Crystal	Space group	Functional	Mean bond length at the Rb site for 19-fold coordination [Å]	Mean bond length at the Cs site for 19-fold coordination [Å]
CsRbCu4V2S8	Pm	DFT-HSE06	4.005	4.013